ωB97M-V//ωB97X-D3(BJ) predicts that gaseous TaCl4(NiPr2) (name: tetrachloro(diisopropylamido)tantalum) has a N 2p AO contribution to the ionized MO (vertical ionization) of 51 %, a Cl 3p AO contribution to the ionized MO (vertical ionization) of 22 %, a C 2p AO contribution to the ionized MO (vertical ionization) of 15 %, a Ta 5d AO contribution to the ionized MO (vertical ionization) of 8 % and an rms radius of the hole orbital for vertical ionization of 2.1 Å.